Simulation summary

Within PBEsol ΔSCF on r2SCAN+rVV10 geometries, an F atom (bonded to 2 W of the surface; one of 2 alike) of reacted XeF2 (split into Xe (on W) and 2 × F (on W)) on clean W(110) surface (θ = 0.88 nm⁻²) (remark: not checked against measurements; other products may be lower) is found to have a ΔBE(F 1s) vs. F bonded to Xe in XeF₂(g) (adsorbate-free surface work function Φ added) of -2.05 eV.

Within r2SCAN+rVV10, atomic H adsorbed on AlN(10-10), with one F on each top Al and one H on each top N (coverage 1.08 per nm²) is found to have an adsorption-induced deformation energy of the surface of 0.00 eV, an interaction energy of the deformed adsorbate and surface of -0.11 eV, a nonlocal vdW term of the adsorption energy of -0.04 eV, a ZPE change on adsorption of 0.03 eV and a highest harmonic wavenumber of the adsorbate of 256 1/cm.

Within r2SCAN-D4//ωB97X-D3(BJ), gaseous W(O)Me2 (name: dimethyloxotungsten) (remark: a ground state's spin is unsure) is found to have a ΔE_elec(singlet − triplet) of 0.15 eV.

Within r2SCAN molecular dynamics, one impact of a neutral 75 eV Ar atom on uncovered (1̄11) face of HfO₂ in the monoclinic phase (incident along the normal, aimed at a point 0.1 Å from the highest Hf atom, on a line that passes 1.69 Å from O at the top and 0.10 Å from Hf 0.9 Å below the top, slab at 0 K, at the moment of the greatest force on the projectile) (remark: the pseudopotentials make the closest collision's repulsion too high; one trajectory, not a mean) is found to have a force F exerted on the projectile of 224.3 eV/Å, a distance between the projectile and the nearest Hf atom of 1.26 Å, an instantaneous penetration depth of the projectile from the topmost host atom (negative above it) of -0.30 Å and a projectile KE of 2.62 eV.

The γ-line for a rigid shift of 1/2[11̄0] on the (110) plane of GaAs (space group F4̄3m) was studied in LDA on r2SCAN geometries (remark: not checked against measurements), where its γus (normal and lateral relaxation) equals 1405 mJ/m².

The jump of one solute Zr atom into a neighboring Ru vacancy in Ru (space group P63/mmc) (2.7 Å jump with fractional vector 1, 1, 0) was studied in GGA-PBEsol (remark: not checked against measurements), where its activation barrier for the jump equals 0.90 eV.

Within r2SCAN+rVV10, a 5-layer WS₂ film in the AbA/BcB/CaC/AbA/BcB configuration (stacking listed bottom to top, anions in uppercase) (remark: not checked against measurements) is found to have a valence band maximum at the Γ point with respect to the top-surface vacuum level of -5.410 eV, a fraction of the VBM state localized on layer 1 from the bottom of 1 %, a fraction of the VBM state localized on layer 2 from the bottom of 10 %, a fraction of the VBM state localized on layer 3 from the bottom of 31 %, a fraction of the VBM state localized on layer 4 from the bottom of 42 % and a fraction of the VBM state localized on layer 5 from the bottom of 15 %.

The point defect Pt_Al in Al (space group Fm3̄m) was studied in r2SCAN meta-GGA, where its point-defect relaxation volume from a 216-site supercell calculation equals -5.0 Å³ and its nearest defect atom–Al distance equals 2.79 Å.

dissociative electron capture by gaseous ReOCl₃ to give ReOCl₂ + Cl⁻ was studied in CCSD(T)//ωB97X-D3(BJ) (remark: not checked against measurements; some of this molecule's thresholds have a large triples correction), where its thermodynamic threshold (T = 0 K) equals -0.55 eV.

The reaction O-[C6H11]* + Hf(NMe2)4 → O-Hf(NMe2)3* + [C6H11]NMe2 (Hf(NMe2)4 = tetrakis(dimethylamido)hafnium) at a full inhibitor layer of 3-hexyne (bound by hexyne + H* → C6H11*; 2.7 per nm²) on a-TiO₂ with a surface OH coverage of 4.1 per nm² (10 Pa gas pressure, 1.46 nm² cell) was studied in transition-state theory on optB88-vdW//r2SCAN+rVV10 (remark: not checked against measurements; one patch of a glass that a learned potential made; with estimated vibrations), where its common logarithm of the net per-site reaction rate in s⁻¹ at 150 °C, competition from other reactions ignored equals -6.8, its common logarithm of the net per-site reaction rate in s⁻¹ at 250 °C, competition from other reactions ignored equals -6.8 and its common logarithm of the net per-site reaction rate in s⁻¹ at 350 °C, competition from other reactions ignored equals -6.7.

Within LC-ωPBE-D3(BJ)/SMD//B3LYP-D4 with no outer waters, the aqueous equilibrium [Pd(NH2OH)(H2O)3]²⁺ + NH2OH ⇌ [Pd(NH2OH)2(H2O)2]²⁺ + H2O (ligand, in any protonation state: hydroxylamine) (remark: the same calculation in ωB97M-V/SMD missed its lab check; the method's mean absolute error on like measurements is 8.8 log units) is found to have a log stability constant (log₁₀ K) at 25 °C of 10.2.

trisilylamine adsorbed on bare Si0.5Ge0.5(100), with buckled dimers (p(2×2)) (not dissociated, surface concentration 0.82E14 cm-2) was studied in r2SCAN+rVV10 (remark: one random arrangement of the alloy; at best metastable, as a reacted form is lower in r2SCAN+rVV10), where its adsorption-induced deformation energy of the surface equals 0.35 eV, its adsorbate preparation energy equals 0.66 eV, its interaction energy of the deformed adsorbate and surface equals -2.04 eV and its nonlocal vdW term of the adsorption energy equals -0.48 eV.